Computed values

[HSE06 hybrid DFT] Ca2SbF (space group Pmmn, No. 59): calculated VBM–CBM gap = 1.59 eV
[rSCAN] chalcopyrite CdSnP2 (space group I-42d): calculated VBM–CBM gap = 0.78 eV [experimental value: band gap = 1.16 eV (300 K, reflectance spectra)]
[TASK] SnW2S3Se3 (space group Cm, No. 8), +1.6% biaxial strain in the (001) plane: calculated VBM–CBM gap = 0.43 eV
[HSE06 hybrid DFT] HfMoTiC3 (space group P3m1, No. 156): calculated VBM–CBM gap = 0.00 eV
[HSE06 hybrid DFT] Fe2SrBaO6 (space group Fm-3m, No. 225): calculated VBM–CBM gap = 0.00 eV
[mBEEF] AlCuNi2 (space group I4/mmm, No. 139): calculated VBM–CBM gap = 0.00 eV
[HSE03] β-cobalt monoaluminide: calculated VBM–CBM gap = 0.00 eV [experimental value: band gap = 0 eV (metallic, no gap)]
[HSEsol] Na2KP (space group Immm, No. 71): calculated VBM–CBM gap = 1.66 eV
[HSE06 hybrid DFT] PdPt2Ge (space group Fmmm, No. 69): calculated VBM–CBM gap = 0.00 eV
[HSE06 hybrid DFT] GaBiF6 (space group R-3, No. 148), +1% biaxial strain in the (11-20) plane: calculated VBM–CBM gap = 6.13 eV
[HLE17] MgCdZn2Se4 (space group P-42m): calculated VBM–CBM gap = 2.27 eV
[HSE06 hybrid DFT] potassium nitrite (space group Imm2, No. 44): calculated VBM–CBM gap = 4.55 eV
[r2SCAN+rVV10] GeSi10C (space group P3m1), -0.75% biaxial strain in the (11-20) plane: calculated VBM–CBM gap = 0.00 eV
[WC] Pt3Mo (space group I4/mmm, No. 139): calculated VBM–CBM gap = 0.00 eV
[HSE06 hybrid DFT] Zn4BeSe3Te2 (space group Imm2, No. 44), -1.5% uniaxial strain along [010]: calculated VBM–CBM gap = 2.30 eV
[HSE06 hybrid DFT] Ga2SrP2 (space group P63/mmc, No. 194): calculated VBM–CBM gap = 0.64 eV
[DFT-LDA] YNiZnSi2 (space group I-4m2): calculated VBM–CBM gap = 0.00 eV
[HISS] stannite ZnAg2SiS4: calculated VBM–CBM gap = 2.90 eV [experimental value: ZnAg2SiS4 (Pc): optical gap = 3.28 eV]
[HSE06 hybrid DFT] TiNiNaS4 (space group Cm, No. 8), at 2.5 GPa: calculated VBM–CBM gap = 0.00 eV
[DFT (PBEsol)] D03-ordered triiron aluminide, +3.6% biaxial strain in the (111) plane, other dimensions held: calculated VBM–CBM gap = 0.00 eV [experimental value: unstrained Fe3Al (Fm-3m): band gap = 0 eV (metallic, no gap)]
[optB88-vdW] Al3Rh2Ti (space group P4/mmm, No. 123): calculated VBM–CBM gap = 0.00 eV
[r2SCAN+D3(BJ)] ordered Si0.5Ge0.5S2 (space group I41/a, No. 88): calculated VBM–CBM gap = 1.45 eV
[DFT-LDA] Ag2TlInI4 (space group P2/m): calculated VBM–CBM gap = 1.49 eV
[LC-ωPBE+SOC] Ag2CaPbBr6 (space group R3) (remark: doubtful: the step to a band edge, which was taken from another method's bands, may not hold here): calculated VBM–CBM gap = 8.08 eV
[r2SCAN meta-GGA] Zr3BN (space group R-3, No. 148), on the lattice of Zr3CN: calculated VBM–CBM gap = 0.00 eV
[DSH+SOC] Pb2CdS2Se (space group P-3m1): calculated VBM–CBM gap = 0.86 eV
[HSE06 hybrid DFT] Cd2Pb2S3Te (space group Pm, No. 6), +4.5% uniaxial strain along [010], other dimensions held: calculated VBM–CBM gap = 1.73 eV
[HISS] Ga4BAs3Sb2 (space group R3m, No. 160): calculated VBM–CBM gap = 0.00 eV
[DFT-LDA] Ir3TaTi4 (space group I4/mmm, No. 139): calculated VBM–CBM gap = 0.00 eV
[HSE06 hybrid DFT] Nb2Mg3O8 (space group C2/m, No. 12), -4.5% uniaxial strain along [001]: calculated VBM–CBM gap = 6.08 eV
[HSE06 hybrid DFT] GaPdPt2 (space group P4/mmm, No. 123): calculated VBM–CBM gap = 0.00 eV
[evGW0@r2SCAN] ZnMgGe2As4 (space group I-4, No. 82): calculated VBM–CBM gap = 1.36 eV